First-principles data

| Crystal | Space group | Functional | Result |
|---|---|---|---|
| Fr₂Ga₂Sb₂O₇ | P-3m1, no. 164 | r2SCAN meta-GGA | occupation n_5p per Sb atom 1.6; VBM-referenced center of mass of the occupied Sb 5p partial DOS -2.58 eV; occupation n_2p per O atom 5.0; VBM-referenced center of mass of the occupied O 2p partial DOS -1.94 eV |
| TiNbMnRu | P4mm | r2SCAN meta-GGA | occupation n_4d per Ru atom 7.3; centre of gravity of the occupied Ru 4d states with respect to the Fermi energy -3.16 eV |
| Y3Fe6CoNi2 | R-3m | r2SCAN meta-GGA | occupation n_4d per Y atom 2.4; centre of gravity of the occupied Y 4d states with respect to the Fermi energy -2.23 eV; occupation n_3d per Fe atom 6.7; centre of gravity of the occupied Fe 3d states with respect to the Fermi energy -2.67 eV; occupation n_3d per Co atom 7.8; centre of gravity of the occupied Co 3d states with respect to the Fermi energy -2.31 eV |
| MgMnBr₄ | P2/m, no. 10 | r2SCAN+U+rVV10 | occupation n_3d per Mn atom 5.2; VBM-referenced center of mass of the occupied Mn 3d partial DOS -3.19 eV; occupation n_4p per Br atom 5.6; VBM-referenced center of mass of the occupied Br 4p partial DOS -2.17 eV |
| Sr₂Zn₃In₄Sn | P-4m2, no. 115 | r2SCAN meta-GGA | occupation n_3d per Zn atom 10; centre of gravity of the occupied Zn 3d states with respect to the Fermi energy -7.57 eV; occupation n_5s per In atom 1.4; centre of gravity of the occupied In 5s states with respect to the Fermi energy -5.68 eV; occupation n_5p per In atom 2.8; centre of gravity of the occupied In 5p states with respect to the Fermi energy -2.64 eV |
| Sr₃Ni₂Zn₂As₄ | P-3m1, no. 164 | r2SCAN meta-GGA | occupation n_4p per As atom 4.6; centre of gravity of the occupied As 4p states with respect to the Fermi energy -2.70 eV |
| Ni2PtGe | I4/mcm | r2SCAN meta-GGA | occupation n_3d per Ni atom 8.9; centre of gravity of the occupied Ni 3d states with respect to the Fermi energy -1.79 eV; occupation n_5d per Pt atom 9.0; centre of gravity of the occupied Pt 5d states with respect to the Fermi energy -4.08 eV; occupation n_4s per Ge atom 1.5; centre of gravity of the occupied Ge 4s states with respect to the Fermi energy -9.80 eV |
| LaHfIr₂Al | I-4m2, no. 119 | r2SCAN meta-GGA | occupation n_5d per Ir atom 8.0; centre of gravity of the occupied Ir 5d states with respect to the Fermi energy -3.07 eV; occupation n_3p per Al atom 2.1; centre of gravity of the occupied Al 3p states with respect to the Fermi energy -3.43 eV |
| Cs₃La₂CeTe₆ | C2/m, no. 12 | r2SCAN+rVV10 | occupation n_5p per Cs atom 6.0; VBM-referenced center of mass of the occupied Cs 5p partial DOS -9.04 eV; occupation n_5d per La atom 1.8; occupation n_4f per La atom 0.2; VBM-referenced center of mass of the occupied La 4f partial DOS -1.44 eV; occupation n_5d per Ce atom 1.7 |
| Ti2Pd2GaAl | P-6m2 | r2SCAN meta-GGA | occupation n_4p per Ga atom 2.5; centre of gravity of the occupied Ga 4p states with respect to the Fermi energy -3.22 eV; occupation n_3p per Al atom 2.4; centre of gravity of the occupied Al 3p states with respect to the Fermi energy -2.98 eV |
| La₄PtIn₁₂ | Im-3m, no. 229 | r2SCAN meta-GGA | occupation n_5d per La atom 2.4; centre of gravity of the occupied La 5d states with respect to the Fermi energy -2.14 eV; occupation n_4f per La atom 0.1; centre of gravity of the occupied La 4f states with respect to the Fermi energy -1.21 eV; occupation n_5d per Pt atom 9.0; centre of gravity of the occupied Pt 5d states with respect to the Fermi energy -3.48 eV |
| Sc9Zr4Al11 | Cmmm | r2SCAN meta-GGA | occupation n_3d per Sc atom 1.9; centre of gravity of the occupied Sc 3d states with respect to the Fermi energy -1.58 eV; occupation n_4d per Zr atom 3.3; centre of gravity of the occupied Zr 4d states with respect to the Fermi energy -1.56 eV; occupation n_3p per Al atom 2.4; centre of gravity of the occupied Al 3p states with respect to the Fermi energy -2.52 eV |